First-principles data

crystal & case & theory & remark & ⁷¹Ga QCC (C_Q) [MHz] \\
\hline
amorphous InGaZnO$_4$ & Ga atom (bonded to 4 O; 2.49 Å from the defect) at interstitial H (charge -1; as a hydroxyl; nearest metals Zn at 2.3 Å, Ga at 2.3 Å, Ga at 2.5 Å, Ga at 2.6 Å and Zn at 2.9 Å) & HSE06 on r²SCAN geometries & such values missed their lab check; a learned potential made the glass; it may ionize in a larger cell; metals trap two of the electrons, and in HSE06 such forms are almost never as stable as charge +1; the sign means little, as η is near 1 & 20.7 \\